DFT results

zincblende InP, sodium interstitial (Na(i)), Δμi = 0 for all elements, relative to the elemental phases by rev-vdW-DF2 with HSE06 band edges (remark: a lower state may be missing; not checked against measurements) => defect formation energy E^f for a mid-gap Fermi level 0.17 eV, q minimizing the formation energy E_f(q) at EF = Eg/2 above the VBM 1 e
CuAu-ordered Ga0.5Al0.5As in #115, silicon-on-gallium substitution (Si(Ga)), ordered alloy, elemental reference states for all atomic chemical potentials by r²SCAN with HSE06 band edges (remark: not checked against measurements) => defect formation energy E^f for a mid-gap Fermi level 1.04 eV, q minimizing the formation energy E_f(q) at EF = Eg/2 above the VBM 1 e
tetragonal perovskite PbTiO3, zirconium-on-titanium substitution (Zr(Ti)), Δμi = 0 for all elements, relative to the elemental phases by HSE (remark: a hybrid suits this metal reservoir poorly; not checked against measurements) => defect formation energy E^f for a mid-gap Fermi level -0.58 eV, q minimizing the formation energy E_f(q) at EF = Eg/2 above the VBM 0.00 e, formation energy in the 0 charge state with the Fermi level at the valence band maximum -0.58 eV
3C-SiC, arsenic-on-silicon substitution (As(Si)), Δμi = 0 for all elements, relative to the elemental phases by HSE (remark: not checked against measurements) => defect formation energy E^f for a mid-gap Fermi level 1.74 eV, q minimizing the formation energy E_f(q) at EF = Eg/2 above the VBM 1 e, formation energy in the +1 charge state with the Fermi level at the valence band maximum 0.62 eV
B-Ta2O5 in #15, molybdenum-on-tantalum substitution (Mo(Ta)), Δμi = 0 for all elements, relative to the elemental phases by r²SCAN with HSE06 band edges (remark: not checked against measurements) => defect formation energy E^f for a mid-gap Fermi level 3.27 eV, q minimizing the formation energy E_f(q) at EF = Eg/2 above the VBM 1 e
ordered Hf0.5Zr0.5O2 in #2, phosphorus interstitial (P(i)), ordered alloy, elemental reference states for all atomic chemical potentials by r²SCAN with HSE06 band edges (remark: a lower state may be missing; not checked against measurements) => defect formation energy E^f for a mid-gap Fermi level 2.06 eV, q minimizing the formation energy E_f(q) at EF = Eg/2 above the VBM 3 e
zinc-blende GaP in F-43m, C on P's site, with the pure elements as reservoirs by r²SCAN with HSE06 band edges (remark: not checked against measurements) => defect formation energy E^f for a mid-gap Fermi level 2.25 eV, q minimizing the formation energy E_f(q) at EF = Eg/2 above the VBM -1 e
beta-Ga2O3, niobium-on-gallium substitution (Nb(Ga)), Wyckoff position 4i, 6-fold coordinated by O at 2.00 Å on average, Δμi = 0 for all elements (elemental references) by HSE (remark: a lower state may be missing; a hybrid suits this metal reservoir poorly; not checked against measurements) => defect formation energy E^f for a mid-gap Fermi level -3.00 eV, q minimizing the formation energy E_f(q) at EF = Eg/2 above the VBM 2 e, formation energy in the +2 charge state with the Fermi level at the valence band maximum -7.23 eV, formation energy in the +1 charge state with the Fermi level at the valence band maximum -4.20 eV